compound, symmetry, system, method, result
Pd2Ga2O7, C2/m, (40-3) surface, r²SCAN, surface energy γ 1.0 J m-2
ordered In₀.₅Al₀.₅As, "R3m, No. 160", carriers: holes, "PBEsol, with HSE06's band energies", acoustic-phonon share of the inverse hole mobility 1/μ_h (nearest 5%) 5 %; hole DOS effective mass from the HSE06 band structure 0.37 m0
LaNiBi, "F4̄3m, No. 216", -, r²SCAN, mean atomic volume 25 Å^3/atom
Sb2O2ClF, P-1, -, rev-vdW-DF2, net spin moment 0.0 μB per atom
InAlO3, R3c, -, r²SCAN, shear modulus 108 GPa; elastic modulus (E) 273 GPa
CaScHf₂Ni₂CuSn₂Sb₂, "R3m, No. 160", -, r²SCAN, ΔE_f -0.8 eV per atom
Li₇MgCu₄Ge₃Si, "R3m, No. 160", -, "r2SCAN+rVV10, from the optical spectrum", plasma frequency of the conduction electrons 5.94 eV
WO2F, P3121, -, r²SCAN, ρ_calc 6.77 g cm⁻³; energy above the lowest-energy combination of other phases -24 meV/atom; cohesive energy per atom 6.08 eV per atom; N(E_F) 0.30 per eV per atom
Ca₂VO₄(O₂), "P2₁/c, No. 14", -, r2SCAN+U, ρ_calc 3.02 g cm⁻³; energy above the lowest-energy combination of other phases 0 meV/atom
Tl₂BiInSe₄, "R3̄m, No. 166", -, r²SCAN, shear modulus 20 GPa; elastic modulus (E) 51 GPa
Sc₂Mg₁₂N₃, "R3̄m, No. 166", -, "phonons alone in r2SCAN, at 300 K", "electron mean free path λ at room temperature (r2SCAN, with any SOC correction) 18.0 nm; phonon-limited electrical resistivity at room temperature (r2SCAN, including any spin-orbit correction) 10.54 μΩ cm"
HgTe9, C2, -, HSE, "calculated smallest direct band-gap energy E_g,dir 1.13 eV"
CuBe₃AlO₅, "P3m1, No. 156", -, r²SCAN, shear modulus 125 GPa; elastic modulus (E) 313 GPa
KBeBAs2, I-4m2, -, r2SCAN+rVV10, ρ_calc 3.83 g cm⁻³; energy above the lowest-energy combination of other phases 276 meV/atom; cohesive energy per atom 3.58 eV per atom
ordered Mg₀.₅Hg₀.₅O, "R3̄m, No. 166", -, "r2SCAN, at 300 K with vibrations", r2SCAN volume at room temperature including vibrational effects 13.52 Å^3/atom
Cu₆HfTaTe₇I, "R3m, No. 160", "temperature: 300, bands: hse06, carriers: electrons, doping: 19", r2SCAN's bands fitted to HSE06's (with spin-orbit coupling), HSE06+SOC band gap of the bands used 1.79 eV
MgAlBiTe, "R3m, No. 160", -, r2SCAN+rVV10, shear modulus 18 GPa; elastic modulus (E) 48 GPa
Mo₈BS₁₆Br₃, "P3̄, No. 147", -, r2SCAN+rVV10, compression modulus 43 GPa
Ti₃Cu(221) surface, "Pm3̄n, No. 223", -, GGA-PBEsol, surface energy γ 2.3 J m-2
ordered AuCd₀.₇₅Zn₀.₂₅, "Pmma, No. 51", -, r²SCAN, ΔE_f -0.2 eV per atom
BiTa₃O₉, "Pc, No. 7", -, HSE, mean atomic volume 13 Å^3/atom
LiZn₃AlO₈H₈Br₄Cl₂, "P1, No. 1", -, r2SCAN+rVV10, calculated Kane energy parameter of the lowest vertical band-to-band transition 0.00 eV
Ag₂CdSiO₄, "I4̄, No. 82", -, r²SCAN, mean atomic volume 13 Å^3/atom
ordered Bi₂W₀.₅Mo₀.₅O₆, "P2₁, No. 4", -, r²SCAN, ρ_calc 8.68 g cm⁻³; energy above the lowest-energy combination of other phases 1 meV/atom; cohesive energy per atom 4.95 eV per atom
PbTaO₃F, "P2₁/c, No. 14", -, HSE, calculated bandgap 4.7 eV
mixed-valence perovskite CsAuCl₃, -, -, r2SCAN+rVV10, compression modulus 20 GPa
Be₃GePN₅, "P1, No. 1", -, evGW0, calculated bandgap 5.7 eV
CaPbZr₂O₆, "Pmc2₁, No. 26", temperature: 300, r²SCAN, "κ_L along the highest-κ direction at room temperature (r2SCAN, BTE) 1.52 W m-1 K-1; isotope-pure κ_ph at room temperature, averaged over directions (BTE, r2SCAN) 1.40 W m-1 K-1; relative weight of four-phonon processes in the scattering of heat-conducting phonons at room temperature (r2SCAN Boltzmann transport) 13.9 %; Λ at κ_cum/κ_L = 0.5 (r2SCAN phonon BTE, 300 K) 1.8 nm; κ_L along a at room temperature (BTE, r2SCAN) 1.22 W m-1 K-1; lattice contribution to the thermal conductivity along b at room temperature (Boltzmann transport, r2SCAN meta-GGA) 1.44 W m-1 K-1"
ordered CsIn₀.₅Ga₀.₅O₂, "Pbca, No. 61", temperature: 300, "Boltzmann equation in PET-MAD, on a structure that the potential relaxed and DFT didn't", "average κ_L at room temperature (MLIP, BTE) 0.80 W m-1 K-1; highest principal lattice thermal conductivity at room temperature from the Peierls–Boltzmann equation with a machine-learned force field 0.86 W m-1 K-1; MLIP-BTE phonon thermal conductivity at room temperature, minimised over all directions 0.70 W m-1 K-1; highest-to-lowest directional ratio of lattice thermal conductivity κ_l at room temperature obtained by solving the BTE with a machine learning potential (MLP) 1.22; κ_L,avg (300 K, isotopically pure, BTE, MLIP) 0.80 W m-1 K-1; MLIP-predicted mean relative line width of the phonon modes at room temperature from the Peierls-Boltzmann equation 7.51 %"
BaSrSn(101) surface, "Pnma, No. 62", -, r²SCAN, surface energy γ 0.6 J m-2
BeSc₄SiS₃, "P3m1, No. 156", -, r²SCAN, ρ_calc 3.44 g cm⁻³; energy above the lowest-energy combination of other phases -13 meV/atom; cohesive energy per atom 5.35 eV per atom; N(E_F) 0.43 per eV per atom
chalcopyrite ZnGeN₂, -, -, r²SCAN, ρ_calc 6.09 g cm⁻³; energy above the lowest-energy combination of other phases 6 meV/atom; cohesive energy per atom 4.06 eV per atom